Computed values

GGA-PBE run on lead sulphite, two-dimensional crystal finished: m_e* = 0.90 m₀
GGA-PBE run on Li2TaNbO6 (R-3) finished: m_e* = 0.63 m₀
DFT-LDA run on BN (P-6m2) finished: m_e* = 0.84 m₀
r2SCAN meta-GGA run on MgZnGe4O10 (Amm2) finished: m_e* = 0.30 m₀
r2SCAN meta-GGA run on tetragonal HfZrSiGeO8 (I-4, no. 82) finished: m_e* = 1.79 m₀
optB88-vdW run on monoclinic Ge2SnN4 (Pm, no. 6) finished: m_e* = 0.19 m₀
r2SCAN+D3(BJ) run on monoclinic gallium monoselenide (C2/m, no. 12), two-dimensional crystal, 2-layer finished: m_e* = 0.33 m₀
r2SCAN+rVV10 run on 3R-molybdenum(IV) selenide, two-dimensional crystal, 2-layer finished: m_e* = 0.52 m₀